Li on the Ru site in RuSi [Pm3̄m] was studied in PBEsol on r2SCAN geometries (remark: not checked against measurements), where its Li impurity formation energy, referenced to bulk Li and bulk Ru equals 1.69 eV.

Within r²SCAN, a Ga atom (bonded to 5 O; to 4 O without the defect; 3.68 Å from the defect) at an O vacancy holding one H (charge -1; as H on metal; the missing O was bonded to 3 In and 1 Ga; nearest metals Ga at 1.9 Å, In at 2.4 Å, In at 2.6 Å, In at 2.7 Å and In at 3.1 Å) in amorphous In-Ga oxide (In:Ga = 1:1) (remark: not checked against measurements; a learned potential made the glass; it may ionize in a larger cell; metals trap two of the electrons, and in HSE06 such forms are almost never as stable as charge +1; includes a lasting rearrangement of the glass; without the cell's charged background, about 0.2 eV higher per unit of positive charge; with the core hole its sign may differ) is found to have an initial-state Ga 1s core-level binding energy shift relative to the Ga average in the defect-free film of 0.09 eV and an initial-state Ga 1s core-level binding energy shift relative to the same atom in the defect-free structure of 0.23 eV.

a near-interface Ge vacancy in SiO₂/Si₀.₇₅Ge₀.₂₅(001) (Si₀.₇₅Ge₀.₂₅ pseudomorphic to Si) (2.1 Å into the Si0.75Ge0.25 from interface 1, at a site bonded to 1 Ge + 3 Si) was studied in TASK (remark: one site in one model; the defect moves or rebonds away from this site; includes a wider rearrangement of the stack; its rebonding leaves an atom further out short of a bond; the same calculation in HSE06 missed its lab check), where its U_eff = E(q+1) + E(q−1) − 2E(q) at q = 0 equals 0.57 eV and its U_eff = E(q+1) + E(q−1) − 2E(q) at q = -1 equals 0.54 eV.

Within HSE06, a defect pair of a substitutional Pt impurity and a substitutional S impurity in diamond cubic Si [Fd3̄m] (charge +1, spin 1/2, about C1 symmetry, nucleus: Si with 4 Si at 2.35 to 2.37 Å, 5.97 Å from the atom with the most spin) is found to have a ∫(ρ↑ − ρ↓) dV over the atom's Voronoi cell of 0.025 electrons, a s-orbital spin population in the atom's PAW sphere of 0.002 electrons, a PAW-sphere p spin population of the atom of 0.009 electrons and a d-orbital spin population in the atom's PAW sphere of 0.001 electrons.

Within BEEF-vdW on rescaled rev-vdW-DF2 geometries, a substitutional niobium impurity on a host site 0.7 Å below the stepped (211) face of iridium (remark: the same calculation in rev-vdW-DF2 missed its lab check on pure metals) is found to have an E_f(Nb_Ir) with respect to solid Nb and Ir of -1.92 eV and an E_seg (vs. equivalent site 4.6 Å deep, negative when this site is preferred) of -0.11 eV.

An In atom (neighbours O at 2.04, 2.08, 2.09 and 2.16 Å; nearest metal Zn at 3.06 Å; 2.76 Å from the defect) at interstitial H (charge +1; as a hydroxyl; nearest metals In at 2.6 Å, In at 2.6 Å, In at 2.8 Å, Zn at 2.9 Å and Zn at 3.1 Å) in amorphous In-Zn mixed oxide with a molar In-to-Zn ratio of 1:1 was studied in LAK on r2SCAN geometries (remark: such values missed their lab check, which had only other elements; a learned potential made the glass), where its quadrupole coupling constant C_Q of ¹¹⁵In equals -260 MHz and its asymmetry ηQ of the quadrupole coupling tensor equals 0.89.

the gas-phase dissociative electron attachment e⁻ + Sn(allyl)Cl3 → SnCl3⁻ + allyl was studied in CCSD(T)//ωB97X-D3(BJ) (remark: not checked against measurements), where its thermochemical threshold at 0 K equals -1.79 eV.

A C atom (in C4H10AlO; bonded to 3 H and Al) of reacted AlMe2(OiPr) (split into C4H10AlO (on Ga and N) and CH3 (on Ga)) on bare GaN(10-10) (coverage 1.01 per nm²) was studied in r2SCAN ΔSCF on r2SCAN+rVV10 geometries (remark: its lab check passed, but had no case like this; other products may be lower), where its C 1s binding energy (referenced to the vacuum level of the adsorbate-free surface, calibrated to one measured line) equals 288.77 eV.